{"formula": "bilayer of H-MoSTe (S-Mo-Te from the bottom) on H-MoSTe (Te-Mo-S from the bottom) in AbA BcB stacking", "case": "sites labeled bottom to top, uppercase for anions and lowercase for cations", "xc": "HSE06 on r2SCAN+rVV10 geometries", "remark": "not checked against measurements", "splitting of the top two valence bands at K [meV]": 75, "mean electrostatic potential at the upper layer's atoms minus the lower's [mV]": -74.2}